First-principles data

We ran PET-OMAD-S+D3(BJ) (machine-learned potential) on the (100) face of GaAl2PSb2 (Imm2) (t_film = 6.3 Å) and found that its surface energy is 0.91 J/m². When the (10-10) surface of SrThCl6 (R-3) (9.8 Å film) is calculated with PET-OMat-S+D3(BJ) (machine-learned potential), the surface energy is 0.37 J/m². When the (110) face of TiMnIrGe (F-43m) (t_film = 4.2 Å) is calculated with PBEsol+SOC (remark: doubtful), the surface energy is 2.00 J/m². We ran DFT (r2SCAN) on the (101) face of BaCo2Si2 (I4/mmm) (t_film = 11.1 Å) and found that its surface energy is 1.46 J/m².